DFT-PBEsol predicts that Ge replacing As (GeAs) in Sr2As (strontium arsenide) (I4/mmm) (1 in 10) has a substitution energy of 1.1 eV.
rev-vdW-DF2 predicts that In replacing Ir (InIr) in yttrium iridate (Y2Ir2O7) (Fd-3m) (1 in 8) (remark: doubtful: it includes the strain energy of another functional's geometry) has a substitution energy of -1.3 eV.
DFT-r2SCAN predicts that Re replacing Cu (ReCu) in T′-lanthanum cuprate (I4/mmm) (1 in 5) (remark: doubtful: the run may have ended in a false, metastable or unconverged electronic or spin state) has a substitution energy of -0.5 eV.
DFT-HSE06 predicts that Al substituting for Pt (site 1 of 3) in Zr3Pt4 (R-3) (1 in 16) (remark: doubtful: it includes the strain energy of another functional's geometry) has a substitution energy of 1.5 eV.
DFT-r2SCAN gives Ru replacing Co (RuCo) in La6IrCo intermetallic (R-3) (1 in 4) a substitution energy of -1.0 eV.
DFT-PBEsol predicts that Nb replacing Ge (NbGe) in ZnCu2GeTe4 (I-4) (1 in 4) has a substitution energy of 0.7 eV.
DFT-PBEsol gives Ca replacing Yb (CaYb) in YbIr2 intermetallic (Fd-3m) (1 in 8) a substitution energy of 0.6 eV.
DFT-PBEsol gives I substituting for S in MgHgS2 (R-3m) (1 in 14) a substitution energy of 1.1 eV.
DFT-HSE06 predicts that Hf replacing Ta (HfTa) in LiCu2TaSe4 (lithium copper tantalum selenide) (P-42m) (1 in 4) (remark: doubtful: it includes the strain energy of another functional's geometry) has a substitution energy of 0.2 eV.
DFT-PBEsol predicts that Zr replacing vanadium (Zr_{V}) in L12 Pd3V (1 in 8) (remark: not the ground state) has a substitution energy of -2.3 eV.
DFT-r2SCAN predicts that In replacing Sb (InSb) in filled skutterudite Ru4SrSb12 (1 in 24) has a substitution energy of 0.9 eV.
DFT-r2SCAN predicts that W substituting for Ti (site 3 of 3) in MgTi5N6 (C2/m) (1 in 15) has a substitution energy of 3.4 eV.
DFT (LDA) gives Ga replacing Mo (GaMo) in majindeite (Mo3Mg2O8) (1 in 6) (remark: doubtful: it includes the strain energy of another functional's geometry) a substitution energy of 1.4 eV.
DFT-r2SCAN gives Sb replacing Ru (SbRu) in CsCl-type ruthenium aluminide (1 in 16) a substitution energy of 1.5 eV.
DFT-PBEsol gives Fe replacing Al (FeAl) in gamma-titanium aluminide (P4/mmm) (1 in 16) a substitution energy of 0.6 eV.
SevenNet-l3i5 (machine-learned potential) predicts that Fe replacing Pt (FePt) in PtAuCuIn intermetallic (I-4m2) (1 in 8) has a substitution energy of 1.3 eV.